Computed values

gaseous ReOF4, name: tetrafluorooxorhenium / binary-encounter-Bethe (BEB) theory on Hartree-Fock orbitals with an ωB97M-V threshold (remark: not checked against measurements; Hartree-Fock's electronic state may differ from DFT's) / total electron-impact ionization cross section at 12 eV: 0.0256 Å² / total electron-impact ionization cross section at 15 eV: 0.112 Å² / total electron-impact ionization cross section at 20 eV: 0.570 Å² / total electron-impact ionization cross section at 30 eV: 3.02 Å² / total electron-impact ionization cross section at 50 eV: 5.95 Å² / total electron-impact ionization cross section at 70 eV: 7.30 Å²
gaseous Zr(CF3)Cl3, name: trichloro(trifluoromethyl)zirconium / binary-encounter-Bethe (BEB) theory on Hartree-Fock orbitals with an ωB97M-V threshold (remark: not checked against measurements; Hartree-Fock's electronic state may differ from DFT's) / total electron-impact ionization cross section at 12 eV: 0.0541 Å² / total electron-impact ionization cross section at 15 eV: 0.759 Å² / total electron-impact ionization cross section at 20 eV: 3.99 Å² / total electron-impact ionization cross section at 30 eV: 9.12 Å² / total electron-impact ionization cross section at 50 eV: 14.0 Å² / total electron-impact ionization cross section at 70 eV: 15.5 Å²
gaseous AlMe2(OCH2CF3), name: dimethyl(2,2,2-trifluoroethoxo)aluminium / binary-encounter-Bethe (BEB) theory on Hartree-Fock orbitals with an ωB97M-V threshold (remark: not checked against measurements) / total electron-impact ionization cross section at 12 eV: 0.270 Å² / total electron-impact ionization cross section at 15 eV: 1.09 Å² / total electron-impact ionization cross section at 20 eV: 3.89 Å² / total electron-impact ionization cross section at 30 eV: 8.98 Å² / total electron-impact ionization cross section at 50 eV: 13.9 Å² / total electron-impact ionization cross section at 70 eV: 15.5 Å²
gaseous Si(O)H2, name: dihydridooxosilicon / binary-encounter-Bethe (BEB) theory on Hartree-Fock orbitals with an ωB97M-V threshold (remark: not checked against measurements) / total electron-impact ionization cross section at 12 eV: 0.102 Å² / total electron-impact ionization cross section at 15 eV: 0.560 Å² / total electron-impact ionization cross section at 20 eV: 1.72 Å² / total electron-impact ionization cross section at 30 eV: 3.48 Å² / total electron-impact ionization cross section at 50 eV: 4.89 Å² / total electron-impact ionization cross section at 70 eV: 5.22 Å²
gaseous CoO2, name: cobalt dioxide / binary-encounter-Bethe (BEB) theory on Hartree-Fock orbitals with an ωB97M-V threshold (remark: not checked against measurements; its ionization threshold is unsure; Hartree-Fock's electronic state may differ from DFT's; a ground state's spin is unsure; spin-contaminated) / total electron-impact ionization cross section at 12 eV: 0.0431 Å² / total electron-impact ionization cross section at 15 eV: 0.309 Å² / total electron-impact ionization cross section at 20 eV: 1.21 Å² / total electron-impact ionization cross section at 30 eV: 2.75 Å² / total electron-impact ionization cross section at 50 eV: 4.38 Å² / total electron-impact ionization cross section at 70 eV: 5.04 Å²
gaseous SnOCl, name: chlorooxotin / binary-encounter-Bethe (BEB) theory on Hartree-Fock orbitals with an ωB97M-V threshold (remark: not checked against measurements) / total electron-impact ionization cross section at 12 eV: 0.253 Å² / total electron-impact ionization cross section at 15 eV: 1.27 Å² / total electron-impact ionization cross section at 20 eV: 3.23 Å² / total electron-impact ionization cross section at 30 eV: 5.75 Å² / total electron-impact ionization cross section at 50 eV: 7.67 Å² / total electron-impact ionization cross section at 70 eV: 8.00 Å²
gaseous GeOBr, name: bromooxogermanium / binary-encounter-Bethe (BEB) theory on Hartree-Fock orbitals with an ωB97M-V threshold (remark: not checked against measurements; its ionization threshold is unsure) / total electron-impact ionization cross section at 12 eV: 0.288 Å² / total electron-impact ionization cross section at 15 eV: 1.46 Å² / total electron-impact ionization cross section at 20 eV: 3.41 Å² / total electron-impact ionization cross section at 30 eV: 5.92 Å² / total electron-impact ionization cross section at 50 eV: 7.76 Å² / total electron-impact ionization cross section at 70 eV: 8.03 Å²
gaseous TaFCl4, name: tetrachlorofluorotantalum / binary-encounter-Bethe (BEB) theory on Hartree-Fock orbitals with an ωB97M-V threshold (remark: not checked against measurements; Hartree-Fock's electronic state may differ from DFT's) / total electron-impact ionization cross section at 12 eV: 0.0961 Å² / total electron-impact ionization cross section at 15 eV: 1.12 Å² / total electron-impact ionization cross section at 20 eV: 4.77 Å² / total electron-impact ionization cross section at 30 eV: 10.1 Å² / total electron-impact ionization cross section at 50 eV: 14.6 Å² / total electron-impact ionization cross section at 70 eV: 15.7 Å²
gaseous Si(O)HMe, name: hydrido(methyl)oxosilicon / binary-encounter-Bethe (BEB) theory on Hartree-Fock orbitals with an ωB97M-V threshold (remark: not checked against measurements) / total electron-impact ionization cross section at 12 eV: 0.168 Å² / total electron-impact ionization cross section at 15 eV: 0.765 Å² / total electron-impact ionization cross section at 20 eV: 2.36 Å² / total electron-impact ionization cross section at 30 eV: 4.88 Å² / total electron-impact ionization cross section at 50 eV: 7.02 Å² / total electron-impact ionization cross section at 70 eV: 7.53 Å²
gaseous CuF(OH), name: fluoro(hydroxo)copper / binary-encounter-Bethe (BEB) theory on Hartree-Fock orbitals with an ωB97M-V threshold (remark: not checked against measurements; Hartree-Fock's electronic state may differ from DFT's) / total electron-impact ionization cross section at 12 eV: 0.0363 Å² / total electron-impact ionization cross section at 15 eV: 0.276 Å² / total electron-impact ionization cross section at 20 eV: 1.11 Å² / total electron-impact ionization cross section at 30 eV: 2.72 Å² / total electron-impact ionization cross section at 50 eV: 4.45 Å² / total electron-impact ionization cross section at 70 eV: 5.18 Å²
gaseous NiO2, name: nickel dioxide / binary-encounter-Bethe (BEB) theory on Hartree-Fock orbitals with an ωB97M-V threshold (remark: not checked against measurements; Hartree-Fock's electronic state may differ from DFT's; a ground state's spin is unsure) / total electron-impact ionization cross section at 12 eV: 0.0366 Å² / total electron-impact ionization cross section at 15 eV: 0.288 Å² / total electron-impact ionization cross section at 20 eV: 1.18 Å² / total electron-impact ionization cross section at 30 eV: 2.71 Å² / total electron-impact ionization cross section at 50 eV: 4.35 Å² / total electron-impact ionization cross section at 70 eV: 5.01 Å²
gaseous ZnMeBr, name: bromo(methyl)zinc / binary-encounter-Bethe (BEB) theory on Hartree-Fock orbitals with an ωB97M-V threshold (remark: not checked against measurements) / total electron-impact ionization cross section at 12 eV: 0.713 Å² / total electron-impact ionization cross section at 15 eV: 2.17 Å² / total electron-impact ionization cross section at 20 eV: 4.61 Å² / total electron-impact ionization cross section at 30 eV: 7.57 Å² / total electron-impact ionization cross section at 50 eV: 9.80 Å² / total electron-impact ionization cross section at 70 eV: 10.1 Å²
gaseous AlH2(NH2), name: amidodihydridoaluminium / binary-encounter-Bethe (BEB) theory on Hartree-Fock orbitals with an ωB97M-V threshold (remark: not checked against measurements) / total electron-impact ionization cross section at 12 eV: 0.287 Å² / total electron-impact ionization cross section at 15 eV: 1.20 Å² / total electron-impact ionization cross section at 20 eV: 2.80 Å² / total electron-impact ionization cross section at 30 eV: 4.88 Å² / total electron-impact ionization cross section at 50 eV: 6.30 Å² / total electron-impact ionization cross section at 70 eV: 6.46 Å²
gaseous Pb(OH)2, name: dihydroxolead / binary-encounter-Bethe (BEB) theory on Hartree-Fock orbitals with an ωB97M-V threshold (remark: not checked against measurements; too low, as an outer core shell is left out) / total electron-impact ionization cross section at 12 eV: 0.252 Å² / total electron-impact ionization cross section at 15 eV: 1.05 Å² / total electron-impact ionization cross section at 20 eV: 2.62 Å² / total electron-impact ionization cross section at 30 eV: 4.90 Å² / total electron-impact ionization cross section at 50 eV: 6.80 Å² / total electron-impact ionization cross section at 70 eV: 7.30 Å²
gaseous VOBr3, name: tribromooxovanadium / binary-encounter-Bethe (BEB) theory on Hartree-Fock orbitals with an ωB97M-V threshold (remark: not checked against measurements; Hartree-Fock's electronic state may differ from DFT's) / total electron-impact ionization cross section at 12 eV: 0.220 Å² / total electron-impact ionization cross section at 15 eV: 2.00 Å² / total electron-impact ionization cross section at 20 eV: 5.73 Å² / total electron-impact ionization cross section at 30 eV: 10.5 Å² / total electron-impact ionization cross section at 50 eV: 14.1 Å² / total electron-impact ionization cross section at 70 eV: 14.7 Å²
gaseous Si(allyl)F3, name: (allyl)trifluorosilane / binary-encounter-Bethe (BEB) theory on Hartree-Fock orbitals with an ωB97M-V threshold (remark: not checked against measurements) / total electron-impact ionization cross section at 12 eV: 0.282 Å² / total electron-impact ionization cross section at 15 eV: 0.768 Å² / total electron-impact ionization cross section at 20 eV: 2.34 Å² / total electron-impact ionization cross section at 30 eV: 6.03 Å² / total electron-impact ionization cross section at 50 eV: 9.77 Å² / total electron-impact ionization cross section at 70 eV: 11.1 Å²